First-principles data

When H atom adsorption on the (111) surface of Cu (copper) (Fm3̄m, No. 225) (unreconstructed, with the B step (close-packed, with a triangular microfacet), on the vicinal (332) surface with terraces 11.7 Å wide, one H per 7.6 Å of step, with H at the step, in an fcc hollow, bonded to 2 Cu of the terrace and 1 Cu of the step's foot) is calculated with DFT (PBEsol), the height above the unrelaxed step edge is -1.10 Å, the offset from the unrelaxed step edge towards the lower terrace is 2.30 Å and the shortest H-Cu distance is 1.71 Å.
We ran DFT (PBEsol) on adsorbed atomic F on the (110) surface of Mo (Im-3m) (unreconstructed, with the step along [1-11], on the vicinal (5 4 -1) surface with terraces 11.5 Å wide, one F per 8.1 Å of step, with F at the step, bonded to 2 Mo of the step's edge) and found that its height above the unrelaxed step edge is 1.28 Å, its offset from the unrelaxed step edge towards the lower terrace is 0.66 Å and its shortest F-Mo distance is 2.08 Å.
We ran DFT (PBEsol) on the solute In on the (0001) surface of Ru (P63/mmc) (unreconstructed, with the B step (close-packed, with a triangular microfacet), on the vicinal (01-19) surface with terraces 10.5 Å wide on average, between A and B steps in turn, one In per 8.1 Å of step, with In in place of a top-layer Ru atom at the step's foot) and found that its height above the unrelaxed step edge is -1.88 Å, its offset from the unrelaxed step edge towards the lower terrace is 0.95 Å and its shortest In-Ru distance is 2.68 Å.
We ran DFT (PBEsol) on O atom adsorption on the (111) surface of Rh (elemental rhodium) (Fm3̄m, No. 225) (unreconstructed, with the A step (close-packed, with a square microfacet), on the vicinal (557) surface with terraces 13.1 Å wide, one O per 8.0 Å of step, with O at the step, bonded to 2 Rh of the step's edge) and found that its height above the unrelaxed step edge is 1.07 Å, its offset from the unrelaxed step edge towards the lower terrace is 0.58 Å and its shortest O-Rh distance is 1.86 Å.
We ran DFT (PBEsol) on O atom adsorption on the (111) surface of Pt (platinum) (Fm3̄m, No. 225) (unreconstructed, with the B step (close-packed, with a triangular microfacet), on the vicinal (332) surface with terraces 12.8 Å wide, one O per 8.3 Å of step, with O at the step, in an fcc hollow, bonded to 2 Pt of the terrace and 1 Pt of the step's foot) and found that its height above the unrelaxed step edge is -1.04 Å, its offset from the unrelaxed step edge towards the lower terrace is 2.65 Å and its shortest O-Pt distance is 2.01 Å.
When adsorbed atomic S on the (111) surface of Ni (Fm-3m) (unreconstructed, with the B step (close-packed, with a triangular microfacet), on the vicinal (332) surface with terraces 11.3 Å wide, one S per 7.3 Å of step, with S at the step, bonded to 1 Ni of the step's foot, 2 Ni of the step's edge and 2 Ni of the terrace) is calculated with DFT (PBEsol), the height above the unrelaxed step edge is -0.26 Å, the offset from the unrelaxed step edge towards the lower terrace is 1.86 Å and the shortest S-Ni distance is 2.18 Å.